Ti<sub>2</sub>Rh<sub>5</sub>Pt (Pbam)
functional: r²SCAN
worst-axis ρ<sub>0λ</sub>: 10.3 ×10⁻¹⁶ Ω m²

BaCa<sub>4</sub>Zn<sub>2</sub> (Cmmm)
functional: r²SCAN
worst-axis ρ<sub>0λ</sub>: 29.9 ×10⁻¹⁶ Ω m²

hexagonal U<sub>2</sub>N<sub>3</sub>
functional: r²SCAN
worst-axis ρ<sub>0λ</sub>: 60.5 ×10⁻¹⁶ Ω m²
spin polarization P of the electric current: 100 %

In<sub>7</sub>Bi (I4/mmm)
functional: r²SCAN
worst-axis ρ<sub>0λ</sub>: 12.3 ×10⁻¹⁶ Ω m²

Zr4Co3Cu (Pmm2)
functional: r²SCAN
worst-axis ρ<sub>0λ</sub>: 31.6 ×10⁻¹⁶ Ω m²

Zn<sub>3</sub>GaAl (C2/m)
functional: r²SCAN
worst-axis ρ<sub>0λ</sub>: 12.8 ×10⁻¹⁶ Ω m²

BaAg<sub>2</sub>Al<sub>2</sub> (P4/nmm)
functional: r²SCAN
worst-axis ρ<sub>0λ</sub>: 29.7 ×10⁻¹⁶ Ω m²

Hf<sub>3</sub>TiAs<sub>4</sub> (P3m1)
functional: r²SCAN
worst-axis ρ<sub>0λ</sub>: 48.3 ×10⁻¹⁶ Ω m²

YIr<sub>2</sub>Ge<sub>4</sub> (Pnma)
functional: r²SCAN
worst-axis ρ<sub>0λ</sub>: 79.4 ×10⁻¹⁶ Ω m²

CoRh<sub>2</sub>Pd (R3m)
functional: r²SCAN
worst-axis ρ<sub>0λ</sub>: 24.1 ×10⁻¹⁶ Ω m²

Sc2Ru3Ga3 (Pmmm)
functional: r²SCAN
worst-axis ρ<sub>0λ</sub>: 19.5 ×10⁻¹⁶ Ω m²

La<sub>6</sub>MgCo<sub>2</sub> (C2/m)
functional: r²SCAN
worst-axis ρ<sub>0λ</sub>: 34.5 ×10⁻¹⁶ Ω m²